Task: estimate the LDA result for Ir substituting for Au in Au in Fm-3m (1 in 27) (remark: doubtful: it includes the strain energy of another functional's geometry).
Answer: ΔE_sub 1.14 eV

Q: What does r2SCAN give for Co substituting for Pd (next to 8 Pd and 4 Sc) in ScHfPd6 in P4/mmm (1 in 24) (remark: doubtful)?
A: The ΔE_sub is 1.33 eV.

Task: estimate the r2SCAN+rVV10 result for a Pt-on-Se substitution (Pt_Se) (site 2 of 2) in GaSe (gallium selenide) in P6̄m2 (1 out of 16).
Answer: ΔE_sub 1.81 eV

Q: What does LDA give for a Cu-on-Pd substitution (Cu_Pd) (site 1 of 3) in Ca-Pd compound Ca₆Pd₅ in C2/m (1 out of 15) (remark: doubtful: it includes the strain energy of another functional's geometry)?
A: The ΔE_sub is 1.48 eV.

Q: What does r2SCAN give for Sb substituting for Se in Cu2ZnSnSe4 in I-42m (1 in 16) (remark: doubtful)?
A: The ΔE_sub is 1.41 eV.

Q: What does r2SCAN give for a Zn-on-Mo substitution (Zn_Mo) in gamma-CMo (1 out of 18)?
A: The ΔE_sub is 4.24 eV.

Q: What does MACE-MPA-0 (machine-learned potential) give for Ge substituting for Ga in Ta10Ga6C in P-31m (1 in 12)?
A: The ΔE_sub is -0.27 eV.

Task: estimate the vdW-DF2 result for a Pb-on-Si substitution (Pb_Si) (5-fold site) in CaCu₄Si₃ (calcium copper silicide) in P4/mmm (1 out of 12) (remark: doubtful: it includes the strain energy of another functional's geometry).
Answer: ΔE_sub 0.86 eV